Simulation summary

LDA predicts that a (001)-oriented monoclinic Na3HF2 surface in C2/m (19.0-Å-thick slab) has an ionization energy of 4.66 eV.
GGA-PBEsol gives a sheet of MoS2 an ionization energy of 5.94 eV.
LDA gives a (110)-oriented film of GaSb (film thickness ~9 Å) an ionization energy of 4.77 eV.
HSE06+D3(BJ) predicts that a (11-20)-oriented trigonal Ga3AlAs4 surface in P3m1 (8.0-Å-thick slab) has an ionization energy of 5.68 eV.